Calculations on Hf4Sb2AsP (P-3m1, #164) with SCAN (remark: doubtful) yield a density of states N(E) averaged over approximately EF ± 0.4 eV of 0.246 states/eV per atom.

With GGA-PBEsol, we obtain for a neutral yttrium-on-gold antisite defect in AlAgAuY (F-43m, #216) (cell size N_atoms = 32) a density of states N(E) averaged over approximately EF ± 0.4 eV of 0.405 states/eV per atom.